DFT results

rev-vdW-DF2 gives the reaction CH3CH2I* → CH2CH2I* + H* on Ru(0001) precovered with 2.5 acac per nm² (1.59 nm² cell, acac: acetylacetonate) (remark: not checked against measurements; an adsorbed state may be short-lived) a reaction energy (each species adsorbed separately) of 1.11 eV. HSE06 ΔSCF gives an O atom (bonded to 2 Si at 1.61 to 1.62 Å with an angle of 138°; 2.0 Å from the defect's centre; 3.5 Å into the amorphous SiO2 from the interface) at a Si dangling bond (backed by three O) with added F (charge 0; 2.6 Å into the amorphous SiO2 from the interface) in a stack of SiO2 on Si(001) (model 4) (remark: atoms' shifts narrowly missed their lab check; one small model of the interface) a core-level O 1s binding-energy shift (relative to the mean line inside the amorphous SiO2 without the defect) of -0.04 eV. r2SCAN predicts that chlorine grain-boundary diffusion along the CSL Σ5 (210)[001] symmetric tilt boundary in face-centred cubic iridium (remark: this method missed its lab check) has an activation energy including any defect formation (along [001]) of 2.11 eV, an activation energy including any defect formation (along [1-20]) of 2.63 eV, an activation energy in the easiest direction minus the bulk's of -1.08 eV and an activation energy in the easiest direction minus the bulk's, plus the segregation energy of -3.13 eV. HSE06 ΔSCF on r2SCAN+rVV10 geometries predicts that a surface Si atom (bonded to 3 N, and to Cl of the adsorbate; 0.3 Å below the adsorbate-free surface's top heavy atom) beside intact adsorbed Cl2 on β-Si3N4 (0001) surface without adsorbates (at a coverage of 0.67/nm²) (remark: its lab check passed, but had no case like this; the surface is metastable, as it has a lower form; at best metastable, as a reacted form is lower) has a core-level Si 2p3/2 binding energy (from the vacuum level of the adsorbate-free surface, calibrated to one measured line) of 107.22 eV and a core-level Si 2p3/2 binding-energy shift (relative to the substrate's own line) of 0.41 eV. HSE06 gives a Sn dopant on a Ge site next to a Si vacancy in zinc blende SiGe in #216 (an ordered alloy, charge +1, spin 1/2, about Cs symmetry, nucleus: Si with 3 Ge at 2.39 to 2.44 Å and 1 Sn at 2.68 Å, 5.86 Å from the atom with the most spin) (remark: sensitive to the k-mesh) a net spin on the atom (in its Voronoi cell) of 0.070 electrons, a net s spin on the atom (in its PAW sphere) of 0.006 electrons and a net p spin on the atom (in its PAW sphere) of 0.028 electrons. r2SCAN predicts that an O atom (bonded to 3 Ga; 2.01 Å from the defect) at an O vacancy with two H 4.0 and 5.8 Å away (charge +2; as one H on metal and a hydroxyl; the missing O was bonded to 3 Ga; the metals nearest to the vacant site are Ga at 2.1 Å, Ga at 2.2 Å, Ga at 2.6 Å, Ga at 2.8 Å and Ga at 3.0 Å) in amorphous In-Ga-O with In:Ga = 1:5 (remark: not checked against measurements; a learned potential made the glass; includes a lasting rearrangement of the glass; without the cell's charged background, about 0.2 eV higher per unit of positive charge; with the core hole its sign may differ) has an initial-state O 1s binding-energy shift (relative to its element's mean in the defect-free film) of 0.96 eV and an initial-state O 1s binding-energy shift (relative to the same atom without the defect) of 0.65 eV. PBEsol on rescaled r2SCAN geometries predicts that S in an interstitial position in WC in #187 (minimum-energy position, for H2S decomposing to dissolved S and free H2) (remark: not checked against measurements) has a solution energy (without zero-point energy) of 5.86 eV and a solution energy (with zero-point energy from r2SCAN) of 5.82 eV. r2SCAN+rVV10 predicts that the reaction H(surface) + HBr(g) → Br(surface) + H2(g) on H-terminated Ge(110) (one H per top Ge atom) with 2.2 H per nm² replaced by Br (periodic surface cell, 1.36 nm² in area) (remark: this method missed its lab check on metals) has a mean reaction energy (from zero up to this coverage) of -0.90 eV and a mean reaction energy (from 0.7 per nm² up to this coverage) of -0.90 eV. RPBE//r2SCAN+rVV10 predicts that the removal of one surface atom as H2O(g) on initially bare rutile GeO2(110) surface at HF coverage of 5.6 nm⁻² (periodic surface cell, 1.07 nm² in area) (remark: not checked against measurements; an upper bound; sensitive to the slab's thickness) has a removal energy (at the easiest site found, with any ligands taken from the surface) of 2.48 eV. r2SCAN predicts that RuO2 in P42/mnm (rutile-type structure, in tension along [100], other stresses relaxed) (remark: run without spin, though a magnetic state lies lower at the highest stress; past the first instability in r2SCAN) has a strain energy (at 17.5% tensile strain) of 144.8 meV/atom, a strain energy (at 20% tensile strain) of 193.6 meV/atom, a strain energy (at 22.5% tensile strain) of 248.3 meV/atom, a strain energy (at 25% tensile strain) of 307.3 meV/atom, a strain energy (at 27.5% tensile strain) of 368.6 meV/atom and a strain energy (at 30% tensile strain) of 430.1 meV/atom. DD-r2SCAN predicts that a Ge dopant on a Zr site next to a Nb dopant on a Zr site in m-ZrO2 (most favourable atomic arrangement for each defect charge) (remark: not checked against measurements) has a relaxation volume (charge -2, Fermi level at the valence band top) of 10.2 Å³ and a relaxation volume (charge -2, Fermi level at the conduction band bottom) of 9.6 Å³. a collision-limit estimate on ωB97M(2)//PBE0-D3(BJ) gives the gas-phase reaction Ti(OMe)3(OtBu) → Ti(OMe)3 + OtBu (remark: not checked against measurements) a log10 of an upper bound on the high-pressure rate constant in s⁻¹ (200 °C) of -24.7, a log10 of an upper bound on the high-pressure rate constant in s⁻¹ (300 °C) of -16.9 and a log10 of an upper bound on the high-pressure rate constant in s⁻¹ (400 °C) of -11.3.